{"compound": "Cs3BaGe2Br9", "space_group": "P-3m1", "method": "r2SCAN+rVV10", "Ge 4p orbital occupancy per atom": 1.7, "Br 4p orbital occupancy per atom": 5.6, "VBM-referenced center of mass of the occupied Br 4p partial DOS [eV]": -2.52}
{"compound": "C10H13NOS", "space_group": "P-1", "method": "r2SCAN+rVV10", "electron effective mass [mₑ]": 3.40}
{"compound": "ordered Hf0.5Zr0.5W2", "space_group": "F-43m", "method": "DFT (r2SCAN)", "intraband plasma frequency [eV]": 4.60, "square root of the mean-square Fermi velocity [×10⁵ m/s]": 6.28, "resistivity–mean free path product (ρλ) [×10⁻¹⁶ Ω m²]": 16.0}
{"compound": "AuCOCl", "space_group": "Cmcm", "method": "r2SCAN+rVV10", "avg. Bader vol. (Au) [Å^3]": 23.4, "avg. Bader vol. (C) [Å^3]": 8.7, "avg. Bader vol. (O) [Å^3]": 19.2, "avg. Bader vol. (Cl) [Å^3]": 29.3}